* Mg3In2SiO8 [P1], neutral In monovacancy (site 1 of 2), 28-atom cell, from the pure elements: AM05 (remark: doubtful: it includes the strain energy of another functional's geometry) defect formation energy 9.12 eV
* Al5BN6 [R3], neutral Al monovacancy (site 2 of 3), 48-atom cell, from the pure elements: r²SCAN (remark: doubtful: it includes the strain energy of another functional's geometry) defect formation energy 8.23 eV